DFT results

[PET-OMAD-S (machine-learned potential)] W3Si5Ge (C2): bulk modulus K = 211 GPa